Computed values

## N diffusion along the coincidence interface of Rh(111) with TiN(001), lattices matched 16:11 by surface cells, in-plane rotation 4.3°, TiN lattice strained to fit by 2.4% and -0.8%
DFT (PBEsol) results
remark: the same calculation in r2SCAN missed its lab check; an idealized interface
relative stability of substitutional N (energy above the lowest-energy N state there): 0.99 eV
energy difference between interstitial N and the most stable state of N there: 0.00 eV

## N diffusion along the coincidence interface of Cu(111) with Ta-terminated WC-type TaN(0001), matched at 4:3 surface cells, rotated by 30°, TaN strained by -0.6% and -0.6%
RPBE results
remark: the same calculation in r2SCAN missed its lab check; an idealized interface
relative stability of substitutional N (energy above the lowest-energy N state there): 0.37 eV
energy difference between interstitial N and the most stable state of N there: 0.00 eV

## N diffusion along the Σ9 (221)[1-10] symmetric tilt grain boundary in fcc Ir
DFT (r2SCAN) results
remark: this method missed its lab check
relative stability of substitutional N (energy above the lowest-energy N state there): 0.35 eV
energy difference between interstitial N and the most stable state of N there: 0.00 eV

## N diffusion along the Σ11 (332)[1-10] symmetric tilt grain boundary in bcc Ta
RPBE results
remark: the same calculation in r2SCAN missed its lab check
relative stability of substitutional N (energy above the lowest-energy N state there): 2.03 eV
energy difference between interstitial N and the most stable state of N there: 0.00 eV